{"compound": "hexagonal aluminium monoxycarbide (Al2CO)", "space_group": "P-6m2", "system": "(11-20)-oriented surface, film thickness 6.9 Å", "method": "GGA-PBEsol", "calculated band gap E_g [eV]": 2.21}
{"compound": "BiSbSe3", "space_group": "R3m", "system": "sheet, 3 layers", "method": "r2SCAN+D4", "calculated band gap E_g [eV]": 0.41}
{"compound": "orthorhombic NaO4Cl", "space_group": "Cmcm", "method": "HSE06@PBE", "calculated band gap E_g [eV]": 7.54}
{"compound": "HfTiN2", "space_group": "P4/mmm", "system": "(110) surface, 6.6 Å film", "method": "r²SCAN", "calculated band gap E_g [eV]": 0.00}
{"compound": "monoclinic Pd2Cd3HgAl2", "space_group": "Pm", "method": "GGA-PBEsol", "calculated band gap E_g [eV]": 0.00}
{"compound": "tetragonal Hf3Si2(100) surface", "space_group": "P4/mbm", "system": "film thickness 10.5 Å", "method": "r²SCAN", "calculated band gap E_g [eV]": 0.00}
{"compound": "ZrTi2Ta2N5", "space_group": "Immm", "method": "SCAN", "calculated band gap E_g [eV]": 0.00}
{"compound": "Cs2Se3", "space_group": "Cmc21", "system": "(100) surface, 8.1 Å film", "method": "PW91", "calculated band gap E_g [eV]": 1.11}